r2SCAN gives Ni7In3 [C2/m] a density of states at the Fermi level of 0.49 per eV per atom.
r2SCAN gives Mn5Rh6Ge [Immm] a density of states at the Fermi level of 0.43 per eV per atom.
r2SCAN+rVV10 predicts that Bi₃As (bismuth arsenide) [Pmm2, #25] has a density of states at the Fermi level of 0.079 per eV per atom.
r2SCAN predicts that cubic Laves phase Cr₂Hf has a density of states at the Fermi level of 0.43 per eV per atom.
r2SCAN+rVV10 gives GeAsTe₂ [Pmmm, #47] a density of states at the Fermi level of 0.48 per eV per atom.
r2SCAN+U predicts that Ag₃Co₂Cl₈ (silver cobalt chloride) [C2/m, #12] has a density of states at the Fermi level of 0.54 per eV per atom.
r2SCAN gives YPtCuIn intermetallic [F-43m, #216] a density of states at the Fermi level of 0.48 per eV per atom.
r2SCAN predicts that YbPb₃ intermetallic [Pm-3m, #221] has a density of states at the Fermi level of 0.27 per eV per atom.